Computed values

crystal & space group & functional & a [angstrom] & c-axis length [angstrom] \\
\hline
Ca3LaPt8 & P3m1, trigonal & r2SCAN & 5.439 & 8.962 \\
Sb4SSeTe4 & R3m & r2SCAN+D3(BJ) & 4.170 & 60.09 \\